Computed values

EuFe2Si2 (space group I4/mmm), (101) surface, 3.6 Å film by GGA-PBEsol => electronic density of states near the Fermi level (within about 0.2 eV) 1.658 states/eV per atom, spin polarization near E_F 23.59 %, maximum site-projected spin moment 6.604 Bohr magnetons
Ti3Ru4Zn (space group R-3m), (11-20) surface, 6.4 Å film by GGA-PBEsol => electronic density of states near the Fermi level (within about 0.2 eV) 0.787 states/eV per atom